DFT results

Crystal & Symmetry & Case & Method & Result \\
\hline
InAlO3 & Cm & +2% biaxial strain in the (010) plane, other dimensions held & DFT-PBE & E$_{strain}$ 7.806 meV/atom; average of the two in-plane principal stresses (tension taken as positive) 5.513 GPa \\
trigonal TiSiC$_{2}$ & P3m1 & -0.8% biaxial strain in the (11-20) plane & MACE-MPA-0 (machine-learned potential) & E$_{strain}$ 1.065 meV/atom; average of the two in-plane principal stresses (tension taken as positive) -1.795 GPa \\
rhombohedral Al$_{2}$NP & R3m & +2.25% shear strain between [0001] and [1-100] & PBE+D3(BJ) & E$_{strain}$ 1.174 meV/atom; τ$_{shear}$ 1.113 GPa \\
zinc-blende AlAs & F-43m & +1% biaxial strain in the (001) plane & GFN1-xTB (tight binding) & E$_{strain}$ 0.985 meV/atom; average of the two in-plane principal stresses (tension taken as positive) 0.722 GPa \\
monoclinic Ta$_{8}$CN$_{7}$ & Pm & -3% uniaxial strain along [100] & PET-MAD-S 1.6 (machine-learned potential) & E$_{strain}$ 8.339 meV/atom; uniaxial normal stress (compression negative) -5.897 GPa \\
trigonal ordered Cd$_{0.5}$Zn$_{0.5}$O & P3m1 & +1.5% biaxial strain in the (10-10) plane & PBEsol+U & E$_{strain}$ 2.847 meV/atom; average of the two in-plane principal stresses (tension taken as positive) 2.211 GPa \\
tetragonal BaCdPF & P4/nmm & +4.5% biaxial strain in the (001) plane, other dimensions held & DFT-PBE & E$_{strain}$ 30.39 meV/atom; average of the two in-plane principal stresses (tension taken as positive) 4.355 GPa \\
rhombohedral ordered Sc$_{0.5}$In$_{0.5}$N & R$\bar{3}$m & +4.5% uniaxial strain along [1-100] & PET-MAD-S 1.6 (machine-learned potential) & E$_{strain}$ 22.05 meV/atom; uniaxial normal stress (compression negative) 12.60 GPa \\